Simulation summary

With r2SCAN with HSE06's shift, we obtain for a-ZrO2-HfO2-BaO (20 mol% HfO2 and 6 mol% BaO, balance ZrO2) (remark: a learned potential made the glass) a calculated E_g (Tauc) of 5.182 eV and an index of refraction at 633 nm of 2.127.